DFT results

With r2SCAN ΔSCF, we obtain for an O atom (neighbours In at 2.08 Å (which has 5 O), In at 2.14 Å (5 O), In at 2.20 Å (6 O); 2.54 Å from the defect) at interstitial H (charge -1; as H on metal; nearest metals In at 1.9 Å, In at 1.9 Å, In at 2.4 Å, Zn at 2.7 Å and In at 3.0 Å) in a-InGaZnO (In:Ga:Zn = 10:1:1) (remark: not checked against measurements; a learned potential made the glass; usually not the lowest form at this charge; without the cell's charged background, about 0.2 eV higher per unit of positive charge) a XPS chemical shift ΔEb of the O 1s level relative to its mean in the defect-free film of -0.69 eV.

With rev-vdW-DF2, we obtain for outward migration of oxygen at Cu(111) (3 O* per cell, areal density 5.9 nm⁻², weakest-binding O emerging from its minimum-energy site ≤ 2.15 Å deep to its minimum-energy surface site, other O* staying adsorbed) (remark: not checked against measurements; a host atom moved far off its site; only for the fall into a nearer minimum, so the whole way out may be far slower; rough, as the saddle is mainly a motion of other atoms; the saddle leads to a state with another adatom moved) a frequency factor at 300 °C of 5.2e+12 s⁻¹.

Calculations on La-doped 180° (100) domain wall (La on the Hf site) in the polar orthorhombic Pca2_1 phase of Hf0.5Zr0.5O2 (tetragonal pattern preserved, polar layers aligned, layered cation ordering alternating along c, charge state -1, defect at (0, 0, 0) in the nonpolar parent cell, one defect per 51 Å² of wall area, wall motion with O remaining inside its cation tetrahedron) with HSE06 on r2SCAN+rVV10 geometries (remark: not checked against measurements; the fixed cell favours places midway through a step; depends on the cell's width; uncorrected for its images' field, which can attract the wall) yield a barrier to the wall stepping through the defect in the more favorable direction of 0.000 eV, an energy barrier for the domain wall to step through the defect in the harder direction of 0.000 eV, a highest overall energy barrier for domain-wall motion past the defect in the easier direction of 0.386 eV and a highest overall energy barrier for domain-wall motion past the defect in the harder direction of 0.395 eV.

With r2SCAN-D4//ωB97X-D3(BJ), we obtain for gaseous TaCl⁺ (quartet, cation of: tantalum monochloride) (remark: the doublet is spin-contaminated, so the true gap may differ much) a ΔE_elec (doublet − quartet) of 0.31 eV.

With HSE06 on r2SCAN geometries, we obtain for an O atom (bonded to 1 In, 1 Ga and 2 Zn; 3.36 Å from the defect) at an O vacancy (charge +2; the missing O was bonded to 2 In and 1 Zn; nearest metals Zn at 2.0 Å, In at 2.5 Å, In at 2.6 Å, Zn at 2.8 Å and Zn at 3.0 Å) in a-InGaZnO4 (cooling rate 270 K/ps) (remark: such values missed their lab check; a learned potential made the glass; includes a lasting rearrangement of the glass) a NQCC C_Q for ¹⁷O of 5.06 MHz.

With ωB97X-D3(BJ), we obtain for gaseous SiF2(NH2)2⁺ (doublet, cation of: diaminodifluorosilane) a Hirshfeld charge of the silicon atom of 0.71 e, a partial charge per F atom (Hirshfeld) of -0.13 e, a Hirshfeld partial charge of each amido group of 0.28 e, a net Hirshfeld spin population at the Si site of 0.02, a Hirshfeld spin density on each fluorine atom of 0.00 and a Hirshfeld spin population on each NH2 ligand of 0.49.

Calculations on tantalum incorporated on the aluminum sublattice in cubic NiAl (Pm-3m) (element-rich limits at μi = μi(pure element) or where a vacancy formation energy reaches zero, other compounds neglected) with RPBE on r2SCAN geometries (remark: not checked against measurements) yield a dissolution energy of Ta from bulk Ta (Ni-rich) of -0.06 eV and a dissolution energy of Ta from bulk Ta (Al-rich) of 0.98 eV.

Calculations on the reaction HCl(g) → HCl(surface, split or whole) on hydroxylated monoclinic ZrO2(-111), with 4.5 bridging OH per nm², after adsorbing 1.5 HCl per nm² (1.33 nm² cell) with r2SCAN+rVV10 (remark: not checked against measurements; a rebuilt layer, which a real surface needn't reach) yield a mean energy of reaction for building up this coverage from zero of -1.84 eV and a mean reaction energy between 0.8 nm⁻² and this coverage of -1.85 eV.

Calculations on the etch reaction 1/2 Al2O3(s) + 3 Hdmae(g) → Al(dmae)3(g) + 1.5 H2O(g) (dmae = 2-dimethylaminoethoxide) of bulk Al2O3 (R-3c) with r2SCAN+rVV10 yield a total reaction energy per atom removed of 0.67 eV.

With ωB97M-V//ωB97X-D3(BJ), we obtain for gaseous Si(NsBu2)⁻ (anion of: (di-sec-butylamido)silicon) (remark: a ground state's spin is unsure) a ground state multiplicity M of 3.

Calculations on one In atom on free-standing monolayer h-BN with a single N vacancy with RPBE on r2SCAN+rVV10 geometries (remark: the same calculation in r2SCAN+rVV10 missed its lab check) yield a binding energy at the most stable site, relative to the free atom (positive = bound) of 1.41 eV, a saddle-point energy for permeation relative to the free atom of 4.06 eV, an energy at the global minimum site vs. adatom on the pristine sheet of -1.51 eV and an energy difference between the penetration transition state and an adatom on the pristine sheet, positive if the transition state is higher of 3.96 eV.

With transition-state theory on r2SCAN+rVV10, we obtain for bis(ethylcyclopentadienyl)ruthenium adsorbed on a full inhibitor layer of butylphosphonic acid (bound by BuPO3H2 + OH* → PC4H10O3* + H2O; 3.4 per nm²) on amorphous TiO2 with 4.1 OH per nm² (1.46 nm² cell) (remark: not checked against measurements; one patch of a glass that a learned potential made; with estimated vibrations) an Arrhenius parameter Ea of molecular desorption at 250 °C of 0.78 eV, a log10 of the frequency factor for molecular desorption in s⁻¹ at 250 °C of 18.2, a log10 of the rate constant for non-dissociative desorption in s⁻¹ at 150 °C of 9.0, a log10 of the rate constant for non-dissociative desorption in s⁻¹ at 250 °C of 10.8 and a log10 of the rate constant for non-dissociative desorption in s⁻¹ at 350 °C of 12.0.

With r2SCAN on r2SCAN+rVV10 geometries, we obtain for a C atom (in C6H19N2Si, which has no bond to the surface; bonded to 3 H and Si; C-Si 1.87 Å) of reacted SiMe2(NMe2)2 (turned into C6H19N2Si (with H from the slab, with no bond to the surface)) on TiN(111), with a full layer of O in the places of the next N, and H on one O in three (coverage 1.08 per nm²) (remark: an idealized termination; other products may be lower; a charge-transfer final state, so the main line may lie higher) a QTAIM charge of C in the presence of the core hole, including the hole's charge of -1.55 e and a Bader electrons gained by the adsorbate upon core-hole creation (overestimates the charge transfer) of 0.86.

Calculations on the reaction O-H* + AlHMe2 → O-AlMe2* + H2 (AlHMe2 = hydridodimethylaluminium) on SiOCH, modeled as methylated amorphous SiO2 with 2.8 Si-CH3 and 1.4 OH per nm² (surface cell area 1.45 nm²) with r2SCAN+rVV10 (remark: not checked against measurements; one patch of a glass that a learned potential made; the slab may have a lower form) yield a reaction energy to the adsorbed products, relative to the separated reactants of -2.00 eV, a ΔEr for non-interacting reactants going to non-interacting products of -1.90 eV and an energy required to desorb the gaseous product of 0.10 eV.

With ωB97M-V//ωB97X-D3(BJ), we obtain for gaseous OsOCl3 (name: trichlorooxoosmium) (remark: not checked against measurements) an ionisation energy (vertical) of 9.67 eV, an adiabatic ionization energy of 9.43 eV, a vertical electron affinity of 3.10 eV, an adiabatic electron affinity of 3.44 eV and a vertical detachment energy of the anion of 3.58 eV.

Calculations on a vacuum-separated HfO2 (011) slab containing 5 cation planes and constructed from the non-centrosymmetric orthorhombic structure (space group Pca2_1) (bulk P ∥ c, clean slab) with HSE06 on r2SCAN+rVV10 geometries (remark: not checked against measurements; the k-mesh can miss a band edge) yield an ionisation energy of the positively polarised face of 5.26 eV, an ionisation energy at the polarisation's negative face of 6.91 eV, an E_vac − E_CBM at the positive polar face of 1.52 eV, an EA (negative polar face) of 3.16 eV and a computed band gap (counting any surface states) of 3.74 eV.

Calculations on an O atom (bonded to 3 In and 1 Zn; 2.65 Å from the defect) at an O vacancy holding one H (charge +1; as H on metal; the missing O was bonded to 1 In and 2 Zn; nearest metals Zn at 1.9 Å, In at 2.0 Å, Zn at 2.0 Å, In at 3.2 Å and Zn at 3.3 Å) in amorphous In-Zn-O with In:Zn = 1:2 with r2SCAN (remark: not checked against measurements; a learned potential made the glass; without the cell's charged background, about 0.2 eV higher per unit of positive charge; with the core hole its sign may differ) yield an initial-state ΔBE(O 1s) vs. the O mean in the defect-free film of 0.39 eV and an initial-state oxygen 1s core-electron binding energy minus that of the same atom without the defect of 0.27 eV.

Calculations on a fluorine adatom on iridium (111) with r2SCAN+rVV10 (remark: this method missed its lab check on barriers) yield a surface migration energy by the hopping mechanism, easiest direction of 0.269 eV.

With CCSD(T)//ωB97X-D3(BJ), we obtain for the gas-phase dissociative ionization e⁻ + SiCl3(OH) → SiCl3⁺ + OH + 2 e⁻ (remark: not checked against measurements) a thermodynamic threshold energy at 0 K of 13.41 eV.

Calculations on wurtzite AlN with Ca on 4.17% of the cation sites and Ta on 2.08% of the cation sites (stress-free, one quasi-random Al45Ca2TaN48 cell, uniform polarization reversal through the layered hexagonal structure) with HSE06 on r2SCAN+rVV10 geometries yield a computed band gap (at the transition state) of 3.30 eV.

Calculations on Sb3 cluster adsorbed on monolayer MoS2 (unreacted with the surface) with PBEsol (remark: the same calculation in r2SCAN+rVV10 missed its lab check) yield an energy of the heaped or upright form less the flat-lying form of 1.08 eV.

Calculations on cadmium incorporated on the aluminum sublattice in CuAu-ordered GaAlAs2 (ordered alloy, chemical potentials referenced to the elemental phases) with HSE06 (remark: not checked against measurements) yield a formation energy (EF = Eg/2) of 1.28 eV, an equilibrium charge state for a mid-gap Fermi level of -1 e, a defect formation energy of the 0 charge state for EF at the valence band edge of 2.01 eV and a defect formation energy of the -1 charge state for EF at the valence band edge of 2.21 eV.

Calculations on gaseous BMeEt⁺ (singlet, cation of: ethyl(methyl)boron) with ωB97X-D3(BJ) yield a distance between the central B atom and a coordinating C atom of 1.482 angstrom and a C–B–C angle of 179 deg.

Calculations on one H2 molecule in hydrogenated amorphous silicon carbonitride (SiCN:H) with 39% H (modelled as Si36N22C28H54) (at one cell's bottleneck, centred 1.96 Å from the nearest atom of the undisturbed glass, closest contact H to H 1.84 Å) with r2SCAN+rVV10 (remark: not checked against measurements; the glass is a bond-switching model) yield an Ea for permeation (highest transition state on the easiest route through the glass vs. the free gas) of 0.14 eV, a diffusion barrier (highest point on the lowest-barrier path through the glass, relative to the lowest-energy site) of 0.26 eV and a ZPE-corrected minus uncorrected permeation barrier of 0.08 eV.

Calculations on Ni(Me-amd)2 adsorbed on Si-terminated NiSi2(111) (Me-amd: N,N'-dimethylacetamidinate) with detailed balance with unit sticking on rev-vdW-DF2 (remark: this method missed its lab check on binding energies) yield a lg(k_des/s⁻¹) at T = 200 °C of -19.9, a lg(k_des/s⁻¹) at T = 300 °C of -12.8 and a lg(k_des/s⁻¹) at T = 400 °C of -7.8.

With harmonic transition-state theory on r2SCAN+rVV10//rev-vdW-DF2, we obtain for the MoI4* + SiH3* → MoI3* + SiH3I* step on the (110) surface of Mo3Si with Si termination (remark: the same calculation in rev-vdW-DF2 missed its lab check on barriers; a lower minimum lies just before the saddle; only an estimate, as no saddle converged) a common logarithm of the rate constant of the forward reaction in s⁻¹ per site, at 200 °C and unit coverages of 0.8, a common logarithm of the rate constant of the forward reaction in s⁻¹ per site, at 300 °C and unit coverages of 2.9 and a common logarithm of the rate constant of the forward reaction in s⁻¹ per site, at 400 °C and unit coverages of 4.4.

With PBE0-D3(BJ) on r2SCAN+rVV10 geometries, we obtain for one CO2 molecule in methylated silica glass (SiCOH) with equal numbers of methyl groups and Si atoms (simulation cell Si22C22O33H66) (energetically preferred site in one glass model, centered 2.34 Å from the nearest atom of the unperturbed network, closest approach O–H at 2.45 Å) (remark: not checked against measurements; the glass is a bond-switching model) a solution energy E_sol (gas-phase reference, negative = bound) of -0.31 eV.

With PBE0-D3(BJ)/SMD//B3LYP-D4, we obtain for Si–Si bond cleavage by water in the Si cluster model SiH2(OH)-Si(SiH3)3 in the aqueous phase (in neat water with 3 additional explicit waters, direct route without adduct formation) (remark: this method missed its lab check) a Gibbs energy of activation at 25 °C taken as the largest increase from the reactants or any preceding minimum of 74.3 kJ/mol and a common logarithm of the transition-state theory (TST) rate per bond per second in pure water at 25 °C of -0.2.

Calculations on the reaction NH* → H* + N* on Sc/Si-terminated ScSi(010) (axes c < a < b) with harmonic transition-state theory on r2SCAN+rVV10//rev-vdW-DF2 (remark: the same calculation in rev-vdW-DF2 missed its lab check on barriers; the program warned about an electronic state) yield a 200 °C forward rate constant, log10(k/s⁻¹) of -0.1, a 300 °C forward rate constant, log10(k/s⁻¹) of 2.3 and a 400 °C forward rate constant, log10(k/s⁻¹) of 3.9.

Calculations on dissociation of cyclo[CH2CH2CH2CH2CHCH]* into cyclo[CH2CH2CH2CHCHCH]* and H* on Si-terminated C54-TiSi2(111) with harmonic transition-state theory on RPBE//rev-vdW-DF2 (remark: the reactant is unbound in this method, so this means little) yield a 200 °C forward rate constant, log10(k/s⁻¹) of 4.5, a 300 °C forward rate constant, log10(k/s⁻¹) of 6.2 and a 400 °C forward rate constant, log10(k/s⁻¹) of 7.3.

Calculations on oxygen vacancy with 2 incorporated hydrogen atoms near the interface of amorphous Al2O3 on amorphous InGaZn4O7 (d_int = 0.7 Å (in a-Al2O3, from interface #1)) with HSE06 (remark: one site in one model; the passivant doesn't stay bonded at the defect; this method missed its lab check) yield an isotropic Zn-67 hyperfine coupling constant of the atom with the largest spin density, charge state +3 of 726.5 MHz.

With r2SCAN-D4//ωB97X-D3(BJ), we obtain for the gas-phase dipolar dissociation e⁻ + Lu(OH) → Lu⁺ + OH⁻ + e⁻ (remark: not checked against measurements) a thermodynamic threshold energy at 0 K of 10.08 eV.